Simulation summary

r²SCAN run on NiPt3B2 (C2/m), (20-1) surface, ending in Pt over PtB finished: tensile surface stress averaged over directions = 2.4 N/m
r²SCAN run on BaAg2As2 (I4/mmm), (101) surface, ending in half a plane of Ba over Ag finished: work function = 2.10 eV
r2SCAN on a learned potential's paths run on Gd3NbO7 (C2221, No. 20), gadolinium vacancy (V_Gd) diffusion, ion charge: 3, path: the easiest finished: migration barrier = 2.35 eV
r2SCAN with HSE06 band edges run on Cu2ScGaO4 (P-3m1, No. 164), cobalt atom occupying a scandium lattice site finished: unpaired electrons (charge 0) = 0.00, unpaired electrons (charge -1) = 3
r2SCAN+U run on ZnNi4O5 (105) (Immm, No. 71), ZnNi4O5 termination above ZnNi4O5 finished: outer atoms move out from slab middle (O) = -0.01 Å, outer atoms move out from slab middle (Ni) = -0.04 Å, outer atoms move out from slab middle (Zn) = -0.01 Å
r2SCAN with HSE06 band edges run on SrCa5O6 (C2/m), Fe on Ca's site, site 4h at 0 0.17 0.5 finished: transition level above valence band (0/-1) = 4.38 eV, transition level below conduction band (0/-1) = 0.82 eV
r2SCAN+rVV10 with HSE06 band edges run on BaIn2Se4 (Fddd, No. 70), antisite barium on the indium sublattice, Wyck. 32h, x/a = 0.09, y/b = 0.3, z/c = 0.25 (remark: further charges may be stable) finished: emission width at 300 K (electron capture at charge 0) = 0.39 eV
r²SCAN run on YAl3O6 (C2/c), neutral Al vacancy, site 8f at 0.21 0.1 0.78, Al-rich finished: unrelaxed formation energy = 13.18 eV, change of net moment = 1 μB
r2SCAN with HSE06 band edges run on TlCd(NO2)3 (R3, No. 146), thallium monovacancy (remark: further charges may be stable) finished: transition level above valence band (0/-1) = 1.09 eV, transition level below conduction band (0/-1) = 2.77 eV
r²SCAN run on Cu3Au-type ZrPt3 (111), ZrPt3 termination above ZrPt3 finished: outer atoms move out from slab middle (Zr) = -0.07 Å, outer atoms move out from slab middle (Pt) = -0.01 Å
r2SCAN+rVV10 run on scandium sesquitelluride (Sc2Te3) (C2/m, No. 12), (010) face, ScTe2 termination above Sc2Te2, from the bulk band edges finished: ionization potential = 4.83 eV
RPA+ on HSE06's orbitals run on Al2O3, H migration by the interstitial mechanism, corundum, charge -1 (remark: this method missed its lab check) finished: migration barrier (in all three dimensions) = 1.49 eV
r2SCAN+rVV10 with HSE06 band edges run on ordered Ga0.8Al0.2Sb (R3m, No. 160), native antimony interstitial finished: transition level above valence band (+1/0) = 0.39 eV, transition level below conduction band (+1/0) = 0.57 eV, transition level above valence band (0/-1) = 0.45 eV, transition level below conduction band (0/-1) = 0.52 eV
r2SCAN with HSE06 band edges run on brannerite-type cadmium metavanadate (C2/m, No. 12), antisite vanadium on the cadmium sublattice (remark: further charges may be stable) finished: transition level above valence band (+3/+1) = 1.87 eV, transition level below conduction band (+3/+1) = 1.82 eV, transition level above valence band (+1/0) = 2.67 eV, transition level below conduction band (+1/0) = 1.02 eV
r²SCAN run on Ni4Sn3Sb (Pmm2), (010) surface, ending in 2 Ni over SnSb and, on the other side, ending in 2 Sn over 2 Ni finished: mean surface energy = 1.77 J/m², mean tensile surface stress averaged over directions = 0.3 N/m
r²SCAN run on LaRu2As2 (103) (I4/mmm, No. 139), Ru termination above As finished: work function = 3.95 eV
HSE06 run on Th2S5 (Pbcn, No. 60), phosphorus atom occupying a sulfur lattice site, crystallographic site 8d, x/a = 0.1, y/b = 0.4, z/c = 0.15 finished: transition level above valence band (0/-1) = 0.55 eV, transition level below conduction band (0/-1) = 2.18 eV
r2SCAN+rVV10 run on Au2(SeO3)2(SeO4) (Cmc21), (010) surface, ending in Au2Se2O4 over Se finished: filled surface states above valence top = 1.40 eV, tensile surface stress averaged over directions = 0.4 N/m
r2SCAN with HSE06 band edges run on MgBeSi2P4 (I-4, No. 82), lithium atom occupying a beryllium lattice site (remark: further charges may be stable) finished: transition level above valence band (0/-1) = 0.21 eV, transition level below conduction band (0/-1) = 1.77 eV
r2SCAN with HSE06 band edges run on pyrochlore lanthanum hafnium oxide, zirconium atom occupying a lanthanum lattice site, optimal growth conditions for forming the defect finished: formation energy with Fermi level in mid gap = -0.44 eV
r²SCAN run on CuGaSiSe4 (I-4), (110) surface, ending in half a plane of SiSe2 over CuGaSe2 finished: mean surface energy = 0.54 J/m², filled surface states above valence top = 0.36 eV, empty surface states below conduction bottom = 0.33 eV, mean tensile surface stress averaged over directions = 0.3 N/m
r2SCAN+rVV10 run on CsSmMnSe3 (010) (Cmcm, No. 63), Cs termination above 2 Se finished: outer atoms move out from slab middle (Cs) = -0.34 Å
r²SCAN run on Cu2HgGeSe2S2 (C2, No. 5), self-trapped hole (STH) (remark: no self-trapped carrier was found) finished: trapping energy = 0.00 eV
r²SCAN run on K2NiF4-type SRO214 (101), O termination above Sr finished: work function = 3.72 eV